Computed values

RPBE//r²SCAN+rVV10 predicts that the etch step (*Si)(*SiH)2SiH + CF2(g) → (*Si)(*SiH)SiH-CF2-*SiH (CF2 inserting into the Si-Si chain bond) on slab of Si(110) whose top-layer atoms are each capped with one H (1.25 nm² cell) (remark: not checked against measurements) has an initial-state adsorption energy Ead (negative for binding) of 0.09 eV and an energy of the product state with respect to the non-interacting reactants of -0.79 eV.
DFT (r2SCAN) gives the rhodium-rich antiphase boundary in CsCl-type RhAl lying on (1 1 1) with a phase shift of 1/2[1 -1 1] a r_max of the interstitial voids (to the nearest nucleus) of 1.74 Å.
r²SCAN-D4//ωB97X-D3(BJ) predicts that the gas-phase dissociation ZrH(NHMe)3 → Zr(NHMe)3 + H (remark: not checked against measurements) has a bond dissociation energy (BDE) at 0 K of 3.05 eV.
DFT (r2SCAN) gives an O atom (bonded to 2 In and 1 Ga; 2.14 Å from the defect) at an O vacancy (charge 0; the missing O was bonded to 3 In and 1 Ga; nearest metals Ga at 1.4 Å, In at 1.8 Å, In at 2.3 Å, In at 2.9 Å and Ga at 3.7 Å) in amorphous In-Ga-Zn oxide (In:Ga:Zn = 3:2:1) (remark: not checked against measurements; a learned potential made the glass; the structure isn't a minimum in HSE06; with the core hole its sign may differ) an O 1s binding energy shift without final-state effects, relative to the O average in the defect-free film of 0.24 eV and an initial-state O 1s core-level binding energy shift relative to the same atom in the defect-free structure of 0.11 eV.
rev-vdW-DF2 gives H atom transfer from adsorbed CH3CH2CH2 to the Si-terminated NiSi2(111) surface, leaving CH3CHCH2* a C-H bond length in the transition state (breaking bond) of 1.95 Å, a magnitude of the TS imaginary frequency with the slab atoms held fixed of 446 1/cm, a net Bader charge of the adsorbate at the transition state of -0.72 e and a zero-point energy correction to the forward activation energy of -0.19 eV.
DFT (r2SCAN) predicts that m-phase ZrO2 (P21/c), Mo dopant at 12.5% of cation sites, compensating cation vacancies at 6.25% of cation sites (stress-free, one quasi-random Zr26Mo4O64 cell) has a mean static k value at fixed strain of 21.7, a smallest principal component of the clamped static dielectric tensor of 17.9, a median principal value of the static relative permittivity tensor, constant strain of 22.6 and a greatest principal value of the static relative permittivity tensor at zero strain change of 24.7.
PBE0-D3(BJ)//ωB97X-D3(BJ) predicts that the gas-phase ion-pair formation e⁻ + TiCl4(PH3) → TiCl4⁻ + PH3⁺ + e⁻ (remark: not checked against measurements) has a thermochemical threshold at 0 K of 7.13 eV.
DD-RSH-CAM gives interstitial boron in cubic Y2O3 a nearest-neighbour B–O distance, charge state +3 of 1.36 Å, a nearest-neighbour B–O distance, charge state +2 of 1.35 Å, a nearest-neighbour B–O distance, charge state +1 of 1.39 Å, a nearest-neighbour B–O distance, charge state 0 of 1.48 Å and a nearest-neighbour B–O distance, charge state -1 of 1.56 Å.
r²SCAN+rVV10 gives wurtzite AlN with Gd on 16.7% of the cation sites ((0001) film at +1% biaxial strain, one quasi-random Al40Gd8N48 cell, lowest unconstrained path found for polarization reversal in 48 formula units) (remark: 4f levels left out) a transition-state cell volume normalized per cation site of 23.53 Å³, a transition-state c/a ratio of 1.569 and a computed band-gap energy (at the transition state) of 3.25 eV.
r²SCAN+rVV10 gives ZnO:Ca (50 cat%), layered hexagonal structure with the layers fixed flat (stress-free, one quasi-random Zn24Ca24O48 cell) (remark: not checked against measurements) a lattice constant a of 3.673 Å and a cell length c of 4.654 Å.
DFT-PBEsol predicts that interstitial Ag in HfZrO4 in Pc (an ordered alloy, in the lowest form on its migration path) (remark: a rival form or path lies close; the supercell may bias an open shell's anisotropy; not checked against measurements) has a minimum principal component of the elastic dipole tensor, charge state +2, Fermi level at the valence band maximum (positive for expansion) of 17.9 eV, an elastic dipole P_mid (intermediate eigenvalue, positive for outward expansion of the crystal), charge +2, EF = VBM of 20.5 eV and a highest principal component of the elastic dipole tensor, P_max (charge state +2, Fermi level at the valence band maximum, positive for expansion of the host) of 28.7 eV.
r²SCAN with half a core hole predicts that an O atom (neighbours Ga at 1.81 Å (which has 4 O), Ga at 1.86 Å (4 O), In at 2.23 Å (6 O); 2.62 Å from the defect) at an O vacancy (charge +2; the missing O was bonded to 1 In, 1 Ga and 2 Zn; nearest metals Zn at 1.9 Å, Ga at 2.1 Å, Zn at 2.5 Å, In at 3.0 Å and Ga at 3.1 Å) in glassy InGaZnO4 (1 eV broadening, energy scale calibrated to ZnO's measured peak) (remark: not checked against measurements; a learned potential made the glass) has an O K-edge XAS peak cross-section (1st of 3 peaks) of 1.06 Mb, an O K-edge absorption cross section at the 2nd of 3 peaks of 0.97 Mb and a photoabsorption cross-section σ at the 3rd of 3 O K-edge peaks of 0.64 Mb.